First-principles data

Formula, Functional, Remark, ΔrE for separately adsorbed species [eV]
the reaction CH3CHNCH3* → CH3CNCH3* + H* on Ru(10-11), rev-vdW-DF2, not checked against measurements, -0.64
elementary step CH2CH* + * → CH2C* + H* on Mo(321), r2SCAN+rVV10//rev-vdW-DF2, not checked against measurements, -0.59